Formula; Space group; Case; Functional; Remark; Result
trigonal Bi2 In4 S9; P-3c1, No. 165; Mg(In), defect at 4d (1/3, 2/3, 0.32), optimal synthesis conditions for its formation; r²SCAN with HSE06 band edges; further charges may be stable; midgap formation energy 0.11 eV
monoclinic I6 Mg2 Sc1; C2/m, No. 12; -; r²SCAN+rVV10; -; "E_exfol 12.7 meV Å⁻²; layer exfoliation energy (ΔE_exf) 63 meV atom⁻¹; monolayer work function 3.38 eV; layer thickness between outermost atomic planes 3.44 angstrom; interlayer distance in the bulk crystal 6.88 angstrom"